Calculated properties

dried amorphous SiO2, with strained, exposed Si and 1.4 free OH per nm², C atom (in C5H9O2; bonded to 3 H and C; one of 3 alike) of reacted tBuCOOH (split into C5H9O2 (on Si) and H (on O)), coverage 0.69 per nm²
functional: r2SCAN ΔSCF on r2SCAN+rVV10 geometries
remark: its lab check passed, but had no case like this; one small patch, and a learned potential made the glass; the surface is metastable, as it has a lower form; other products may be lower
carbon 1s ionisation energy referred to the adsorbate-free surface's vacuum level after calibration against a single measured line: 290.71 eV

bare W(110), C atom (in C2H6N; bonded to 3 H and N; one of 2 alike) of the adsorbed product of the step Ti(NMe2)4 → Ti(NMe2)3* + NMe2*, coverage 0.88 per nm²
functional: r2SCAN ΔSCF on r2SCAN+rVV10 geometries
remark: its lab check passed, but had no case like this; the product may have lower forms
C 1s binding energy (referenced to the Fermi level, calibrated to one measured line): 285.33 eV

bare Si(100) p(2×2) surface with tilted dimers, C atom (bonded to 3 H and N; one of 2 alike) of intact adsorbed SiMe3(NMe2), adsorbate coverage of 0.85 per nm²
functional: HSE06 ΔSCF on r2SCAN+rVV10 geometries
remark: its lab check passed, but had no case like this
carbon 1s ionisation energy referred to the adsorbate-free surface's vacuum level after calibration against a single measured line: 291.13 eV

half-monolayer (2×1) phase of O in triply coordinated sites on Mo(110), C atom (bonded to 2 H and 2 C; 1.7 Å above the adsorbate-free surface's top heavy atom) of intact adsorbed 3-hexyne, adsorbate coverage of 0.89 per nm²
functional: PBEsol ΔSCF on r2SCAN+rVV10 geometries
remark: its lab check passed, but had no case like this; a bond of the surface opens
C 1s binding energy (referenced to the Fermi level, calibrated to one measured line): 284.54 eV

(-111)-oriented monoclinic HfO2 after surface hydroxylation (2.3 × 10¹⁴ terminal and 2.3 × 10¹⁴ bridging OH groups/cm²), C atom (in C10H31N5Ta; bonded to 3 H and N; one of 10 alike) of reacted Ta(NMe2)5 (turned into C10H31N5Ta (with H from the slab, on Hf and O)), adsorbate coverage of 0.76 per nm²
functional: r2SCAN ΔSCF on r2SCAN+rVV10 geometries
remark: its lab check passed, but had no case like this; other products may be lower
carbon 1s ionisation energy referred to the adsorbate-free surface's vacuum level after calibration against a single measured line: 290.03 eV

OH-terminated amorphous Al2O3 (7.2 OH nm⁻²), C atom (bonded to H, C and N; 2.2 Å above the adsorbate-free surface's top heavy atom) of intact adsorbed imidazole, adsorbate coverage of 0.90 per nm²
functional: PBEsol ΔSCF on r2SCAN+rVV10 geometries
remark: one small patch, and a learned potential made the glass; the surface is metastable, as it has a lower form
carbon 1s ionisation energy referred to the adsorbate-free surface's vacuum level after calibration against a single measured line: 291.90 eV

hydroxylated monoclinic ZrO2(-111), with 4.5 bridging OH per nm², C atom (bonded to H and 2 C) of intact adsorbed acetylacetone (enol), coverage 0.75 per nm²
functional: HSE06 ΔSCF on r2SCAN+rVV10 geometries
remark: its lab check passed, but had no case like this; at best metastable, as a reacted form is lower; a bond of the surface opens
carbon 1s ionisation energy referred to the adsorbate-free surface's vacuum level after calibration against a single measured line: 289.29 eV

hydroxylated anatase TiO2(001), with 4.7 terminal OH per nm², C atom (bonded to H, O and 2 C) of intact adsorbed iPrOH, coverage 0.78 per nm²
functional: HSE06 ΔSCF on r2SCAN+rVV10 geometries
remark: the real surface's full reconstruction is left out
carbon 1s ionisation energy referred to the adsorbate-free surface's vacuum level after calibration against a single measured line: 292.23 eV

clean amorphous InGaZnO4, C atom (in CH3; bonded to 3 H, and to Ga of the surface) of the adsorbed product of the step AlMe2* → AlMe* + Me* (earlier: AlMe3 monomer dissociates at its bond to Me), adsorbate coverage of 0.86 per nm²
functional: PBEsol ΔSCF on r2SCAN+rVV10 geometries
remark: its lab check passed, but had no case like this; one small patch, and a learned potential made the glass; the product may have lower forms
carbon 1s ionisation energy referred to the adsorbate-free surface's vacuum level after calibration against a single measured line: 289.69 eV

GaAs(110) (clean surface), C atom (bonded to 3 H and C) of intact adsorbed EtSH, adsorbate coverage of 0.74 per nm²
functional: r2SCAN ΔSCF on r2SCAN+rVV10 geometries
remark: its lab check passed, but had no case like this
carbon 1s ionisation energy referred to the adsorbate-free surface's vacuum level after calibration against a single measured line: 290.36 eV

gaseous (bis(trimethylsilyl)amido)diethylindium (InEt2(hmds)), C atom (bonded to 3 H and Si; C-Si 1.89 Å; one of 2 alike), molecule in isolation
functional: r2SCAN ΔSCF on r2SCAN+rVV10 geometries
remark: its lab check passed, but lacked some of these elements
C 1s binding energy (referenced to the vacuum level, calibrated to one measured line): 289.64 eV
ΔBE(C 1s) vs. gas-phase CH4 (reference C bonded to 4 H): -1.20 eV
initial-state contribution to the C 1s core-level shift relative to C bonded to 4 H in gas-phase CH4: -0.03 eV
final-state contribution to the C 1s core-level shift relative to C bonded to 4 H in gas-phase CH4: -1.17 eV

0.25 ML O(hcp)/Ru(0001)-(2×2), C atom (bonded to 3 H and N; C-N 1.42 Å; one of 2 alike) of intact adsorbed HfCp(NMe2)3, adsorbate coverage of 0.99 per nm²
functional: r2SCAN ΔSCF on r2SCAN+rVV10 geometries
remark: its lab check passed, but had no case like this
C 1s binding energy (referenced to the Fermi level, calibrated to one measured line): 285.03 eV

pristine cobalt (0001) substrate, C atom (in C3H7ClSi; bonded to 3 H and C) of reacted Si(nPr)Cl3 (split into C3H7ClSi (on Co) and 2 × Cl (on Co)), adsorbate coverage of 1.19 per nm²
functional: PBEsol ΔSCF on r2SCAN+rVV10 geometries
remark: its lab check passed, but had no case like this; other products may be lower; the hole is probably overscreened in this small cell; a charge-transfer final state, so the main line may lie higher
C 1s binding energy (referenced to the Fermi level, calibrated to one measured line): 285.25 eV

p(2×2)-O/Ir(111) (0.25 ML, fcc hollow), C atom (bonded to O and Mo; one of 4 alike) of intact adsorbed Mo(CO)6, adsorbate coverage of 0.98 per nm²
functional: RPBE ΔSCF on r2SCAN+rVV10 geometries
remark: its lab check passed, but had no case like this; partly dissociated, with a bond stretched by over 18%; at best metastable, as a reacted form is lower; a bond of the surface opens
C 1s binding energy (referenced to the Fermi level, calibrated to one measured line): 285.92 eV

bare CoSi2(111), ending in a Si-Co-Si trilayer, C atom (bonded to H, N and C, and to Si of the surface) of intact adsorbed pyrrole, coverage 0.91 per nm²
functional: RPBE ΔSCF on r2SCAN+rVV10 geometries
remark: its lab check passed, but had no case like this
C 1s binding energy (referenced to the Fermi level, calibrated to one measured line): 285.39 eV